Relaxed structures from a DFT study of the reaction F* + H* → HF(g) (recombinative desorption) at an adatom and the nearest rest atom (Ge-F and Ge-H) on otherwise clean Si(111)-2×2 with adatoms

They can include metastable forms and reference structures, such as a clean host or a free molecule. Learned potentials proposed many of the starting structures, and made any amorphous part.

A slab (FGe2H13Si97), relaxed in r2SCAN+rVV10 with the first 36 atoms held:
113
Lattice="13.3149 0 0 6.6575 11.5311 0 0 0 27.5" pbc="T T F"
H 0 0 6
H 6.657 0 6
H 3.329 1.922 6
H 9.986 1.922 6
H 6.658 3.844 6
H 13.315 3.844 6
H 3.329 5.766 6
H 9.986 5.766 6
H 6.657 7.687 6
H 13.315 7.687 6
H 9.986 9.609 6
H 16.644 9.609 6
Si 0 0 7.49
Si 6.657 0 7.49
Si 3.329 1.922 7.49
Si 9.986 1.922 7.49
Si 6.658 3.844 7.49
Si 13.315 3.844 7.49
Si 3.329 5.766 7.49
Si 9.986 5.766 7.49
Si 6.657 7.687 7.49
Si 13.315 7.687 7.49
Si 9.986 9.609 7.49
Si 16.644 9.609 7.49
Si 2.219 0 8.275
Si 8.877 0 8.275
Si 5.548 1.922 8.275
Si 12.205 1.922 8.275
Si 2.219 3.844 8.275
Si 8.877 3.844 8.275
Si 5.548 5.766 8.275
Si 12.205 5.766 8.275
Si 8.877 7.687 8.275
Si 15.534 7.687 8.275
Si 5.548 9.609 8.275
Si 12.205 9.609 8.275
Si 2.214 0.006 10.638
Si 5.547 1.922 10.586
Si 12.208 1.922 10.637
Si 8.876 3.849 10.637
Si 15.529 3.838 10.638
Si 5.556 5.768 10.638
Si 12.206 5.767 10.587
Si 8.874 7.683 10.638
Si 15.531 7.692 10.638
Si 5.548 9.608 10.587
Si 12.213 9.607 10.638
Si 15.533 11.526 10.637
Si 4.45 0.02 11.392
Si 7.738 1.922 11.389
Si 4.45 3.824 11.392
Si 11.112 3.871 11.396
Si 14.4 5.765 11.399
Si 4.451 7.709 11.398
Si 11.108 7.666 11.398
Si 7.742 9.61 11.399
Si 17.769 11.504 11.396
Si 14.419 1.922 11.456
Si 7.769 5.766 11.456
Si 14.427 9.609 11.456
Si 4.478 0.057 13.747
Si 7.713 1.922 13.734
Si 4.478 3.787 13.747
Si 11.128 3.903 13.741
Si 17.786 11.472 13.741
Si 14.403 1.923 13.83
Si 7.777 5.777 13.83
Si 14.343 5.759 13.755
Si 11.132 7.615 13.754
Si 17.789 7.761 13.754
Si 7.685 9.617 13.755
Si 14.434 9.599 13.831
Si 9.994 1.922 14.205
Si 16.64 5.771 14.177
Si 9.983 9.603 14.177
Si 3.309 1.922 14.615
Si 6.674 3.854 14.628
Si 13.331 11.522 14.628
Si 13.309 0.008 14.671
Si 13.309 3.837 14.671
Si 9.982 5.758 14.67
Si 6.66 7.683 14.659
Si 13.317 7.693 14.659
Si 16.64 9.618 14.67
Si 9.99 1.925 16.444
Si 16.63 5.782 16.454
Si 9.973 9.601 16.454
Si 3.316 1.925 17.008
Si 6.689 3.859 17.024
Si 13.347 11.518 17.024
Si 13.21 3.952 17.078
Si 10.127 5.758 17.075
Si 13.24 7.542 17.065
Si 6.584 7.836 17.065
Si 16.784 9.622 17.075
Si 19.866 11.426 17.077
Si 9 0.136 17.642
Si 12.041 1.923 17.633
Si 8.999 3.712 17.642
Si 15.55 3.976 17.587
Si 5.422 5.804 17.585
Si 15.585 7.608 17.576
Si 8.928 7.772 17.576
Si 12.079 9.574 17.585
Si 8.891 11.404 17.587
Ge 5.553 1.923 17.79
Si 12.199 5.762 18.184
Si 18.857 9.615 18.184
Si 16.634 5.782 18.865
Si 9.976 9.596 18.865
Ge 9.999 1.924 19.161
H 5.537 1.923 19.325
F 9.964 1.924 20.916
